Simulation summary

Hf$_{3}$TaSe$_{7}$Te in P3m1
functional: rVV10
volume: 26 Å³/atom

Ag5InAsO6 in P312, +1.5% biaxial strain in the (0001) plane
functional: DFT-PBEsol
density of states within about 0.4 eV of the Fermi level: 0.134 states/eV per atom
energy relative to the unstrained cell: 3.796 meV/atom
mean in-plane stress, positive in tension: 3.108 GPa

Fe$_{6}$PdNi in P4/mmm, (001) biaxial strain, ε$_{∥}$ = -4.5%, ε$_{⊥}$ = 0
functional: EAM (force field)
remark: doubtful: it relaxed to a cell whose proportions differ from the given one's by over 8%
energy relative to the unstrained cell: 59.90 meV/atom
mean in-plane stress, positive in tension: -19.34 GPa

Li$_{4}$ZrCO$_{6}$ in C2, at 16 GPa
functional: AM05
volume: 9 Å³/atom

cubic Laves phase YIr$_{2}$, -0.5% biaxial strain parallel to (001)
functional: MACE-MPA-0 (machine-learned potential)
lowest optical phonon at the zone centre (negative if imaginary): 76.91 cm⁻¹

TiAl in P-6m2, (11-20) biaxial strain, ε$_{∥}$ = +1.6%, ε$_{⊥}$ = 0
functional: DFT-PBEsol
remark: without LO-TO splitting
highest zone-center phonon: 320 cm-1

GaBP2 in P3m1
functional: revPBE
transverse speed of sound in a polycrystal: 4.528 km/s
elastic Debye temperature: 584.0 K

NbSeS, two-dimensional crystal
functional: DFT-PBE
density of states within about 0.2 eV of the Fermi level: 0.897 states/eV per atom